We ran transition-state theory on r2SCAN+rVV10 on bis(tert-butylimido)bis(dimethylamido)molybdenum adsorbed on a full inhibitor layer of acetylacetone (enol) (bound by Hacac → C5H7O2* + ½ H2; 3.3 per nm²) on bare (110) face of molybdenum (1.54 nm² cell, gas at 10 Pa) (remark: not checked against measurements; with estimated vibrations) and found that its log₁₀ of the equilibrium fractional surface coverage of the undissociated molecule at 250 °C, reactions excluded is -9.1.

We ran transition-state theory on optB88-vdW//r2SCAN+rVV10 on bis(cyclopentadienyl)dihydridomolybdenum adsorbed on TiN(111), with a full layer of O in the places of the next N, and H on one O in three (0.93 nm² cell, gas at 10 Pa) (remark: not checked against measurements) and found that its log₁₀ of the equilibrium fractional surface coverage of the undissociated molecule at 250 °C, reactions excluded is -3.2.

When HfCl4 adsorbed on a full inhibitor layer of methanesulfonic acid (bound by MeSO3H + OH* → CH3SO3* + H2O; 3.4 per nm²) on amorphous SiO2 with 4.1 OH/nm² (1.45 nm² cell, gas at 10 Pa) is calculated with transition-state theory on HSE06-D3(BJ)//r2SCAN+rVV10 (remark: not checked against measurements; one patch of a glass that a learned potential made; the slab has a lower form; with estimated vibrations), the log₁₀ of the equilibrium fractional surface coverage of the undissociated molecule at 250 °C, reactions excluded is -1.7.

We ran transition-state theory on r2SCAN+rVV10 on MoF6 adsorbed on amorphous Si3N4 surface with 4.3 NH2 nm⁻² and 4.3 NH nm⁻² (1.16 nm² cell, gas at 10 Pa) (remark: not checked against measurements; one patch of a glass that a learned potential made; the slab has a lower form) and found that its log₁₀ of the equilibrium fractional surface coverage of the undissociated molecule at 250 °C, reactions excluded is -2.8.

When tetrakis(dimethylamido)hafnium adsorbed on a full inhibitor layer of pyrrole (bound by pyrrole + OH* → C4H4N* + H2O; 3.3 per nm²) on amorphous HfO2 with 6.7 OH/nm² (1.19 nm² cell, gas at 10 Pa) is calculated with transition-state theory on HSE06-D3(BJ)//r2SCAN+rVV10 (remark: not checked against measurements; one patch of a glass that a learned potential made; with estimated vibrations), the log₁₀ of the equilibrium fractional surface coverage of the undissociated molecule at 250 °C, reactions excluded is -5.5.

We ran transition-state theory on r2SCAN+rVV10 on RuO4 adsorbed on a full inhibitor layer of benzotriazole (bound by benzotriazole → C6H5N3*; 1.9 per nm²), less one molecule per cell, on bare (0001) face of ruthenium (1.57 nm² cell, gas at 10 Pa) (remark: not checked against measurements; with estimated vibrations) and found that its log₁₀ of the equilibrium fractional surface coverage of the undissociated molecule at 250 °C, reactions excluded is 0.0.

When (dimethylamino)trimethylsilane adsorbed on W(110) with a (2×1) overlayer of 0.5 ML O in threefold hollow sites (1.13 nm² cell, gas at 10 Pa) is calculated with transition-state theory on rev-vdW-DF2//r2SCAN+rVV10 (remark: not checked against measurements), the log₁₀ of the equilibrium fractional surface coverage of the undissociated molecule at 250 °C, reactions excluded is -7.7.

We ran transition-state theory on HSE06-D3(BJ)//r2SCAN+rVV10 on MoCl5 adsorbed on a full inhibitor layer of 1-octanethiol (bound by OctSH + OH* → C8H17S* + H2O; 4.5 per nm²), less one molecule per cell, on amorphous Al2O3 with 7.2 OH/nm² (1.11 nm² cell, gas at 10 Pa) (remark: not checked against measurements; one patch of a glass that a learned potential made; the slab has a lower form; with estimated vibrations) and found that its log₁₀ of the equilibrium fractional surface coverage of the undissociated molecule at 400 °C, reactions excluded is -3.9.

When HfCl4 adsorbed on a full inhibitor layer of aniline (bound by aniline + OH* → C6H6N* + H2O; 4.2 per nm²) on Cu2O(100) model of the Cu native oxide, with 5.6 bridging OH sites per nm² (1.43 nm² cell, gas at 10 Pa) is calculated with transition-state theory on HSE06-D3(BJ)//r2SCAN+rVV10 (remark: not checked against measurements; the adsorbed precursor has a lower state, perhaps behind a barrier; with estimated vibrations), the log₁₀ of the equilibrium fractional surface coverage of the undissociated molecule at 250 °C, reactions excluded is -8.2.

We ran transition-state theory on r2SCAN+rVV10 on RuO4 adsorbed on a full inhibitor layer of hexanethiol (bound by HexSH → C6H13S* + ½ H2; 6.1 per nm²), less one molecule per cell, on bare (111) face of copper (1.48 nm² cell, gas at 10 Pa) (remark: not checked against measurements; with estimated vibrations) and found that its log₁₀ of the equilibrium fractional surface coverage of the undissociated molecule at 250 °C, reactions excluded is 0.0.

When MoO2Cl2 adsorbed on a full inhibitor layer of aniline (bound by aniline + OH* → C6H6N* + H2O; 4.3 per nm²), less one molecule per cell, on amorphous InGaZnO4 with 6.9 OH/nm² (1.16 nm² cell, gas at 10 Pa) is calculated with transition-state theory on optB88-vdW//r2SCAN+rVV10 (remark: not checked against measurements; one patch of a glass that a learned potential made; the slab has a lower form; with estimated vibrations), the log₁₀ of the equilibrium fractional surface coverage of the undissociated molecule at 400 °C, reactions excluded is -5.6.